DFT results

## ZrSnS2Se2 in P2/m, No. 10, 2D sheet, 1-layer slab
PBE+D3(BJ) results
formation energy: -0.8 eV per atom

## ordered In0.6Ga0.4N in Cm, No. 8
LDA results
remark: doubtful: it includes the strain energy of another functional's geometry
formation energy: -0.4 eV per atom

## Hf3Rh3Si2Ge in P-6, No. 174
r2SCAN results
formation energy: -1.1 eV per atom

## Be3HgS2Se2 in R3m, No. 160
PBE results
remark: doubtful: it includes the strain energy of another functional's geometry
formation energy: -0.6 eV per atom

## ordered Ga0.5Al0.5N in P3m1, No. 156
LDA results
remark: doubtful: it includes the strain energy of another functional's geometry
formation energy: -1.3 eV per atom

## In2GaAl3P6 in Cm, No. 8
PET-MAD-S 1.6 (machine-learned potential) results
formation energy: -0.6 eV per atom

## ordered In0.25Ga0.25Al0.5Sb0.75As0.25 in Pm, No. 6
PBEsol results
formation energy: -0.1 eV per atom

## ordered Hf0.25Zr0.75O2 in Immm, No. 71
MACE-MPA-0 (machine-learned potential) results
formation energy: -3.5 eV per atom

## Zr3TaC4 in Pm-3m, No. 221
PBE results
formation energy: -0.9 eV per atom

## K2WBr3Cl3 in Fmm2, No. 42
PBEsol results
remark: doubtful: it includes the strain energy of another functional's geometry
formation energy: -1.2 eV per atom

## ordered LiIn0.5Ga0.5O2 in P-3m1, No. 164
PBE results
formation energy: -1.7 eV per atom

## Nb8CN7 in P-3m1, No. 164
AM05 results
remark: doubtful: it includes the strain energy of another functional's geometry
formation energy: -1.3 eV per atom

## GeSb2STe3 in R3m, No. 160
LDA results
formation energy: -0.1 eV per atom

## CuPt-ordered GaAlAs2 in R3m
PET-OMAD-S+D3(BJ) (machine-learned potential) results
formation energy: -0.3 eV per atom

## FeNiC2O6 in R-3, No. 148
PBEsol results
formation energy: -1.2 eV per atom

## ordered Sc0.6Ga0.4N in C2/m, No. 12
LDA results
formation energy: -1.5 eV per atom

## PdSeS in P2_13, No. 198
PBE results
formation energy: -0.2 eV per atom

## HfZr2Si3N8 in P1, No. 1
TPSS results
remark: doubtful: it includes the strain energy of another functional's geometry
formation energy: -1.2 eV per atom

## CuTlSe2 in I-42d
SCAN results
remark: doubtful: it includes the strain energy of another functional's geometry
formation energy: -0.2 eV per atom
expt.: formation enthalpy -97.91 kJ/mol (298 K, EMF)

## diarsenic trisulfide in P2_1/c, No. 14
LDA results
remark: doubtful: it includes the strain energy of another functional's geometry
formation energy: -0.2 eV per atom
expt.: formation enthalpy -85.8 kJ/mol (α, orpiment, 298.15 K)

## ordered W0.5Mo0.5S2, 2D sheet
PBE results
formation energy: -0.9 eV per atom

## WSSe in R3m, sheet, 1 layer
PBE+D3(BJ) results
formation energy: -0.6 eV per atom

## NaHTeO4 in P2_1/c, No. 14
MS2 results
remark: doubtful: it includes the strain energy of another functional's geometry
formation energy: -1.2 eV per atom

## ordered Sn0.5Si0.5O2 in Cmmm, No. 65
rev-vdW-DF2 results
remark: doubtful: it includes the strain energy of another functional's geometry
formation energy: -2.2 eV per atom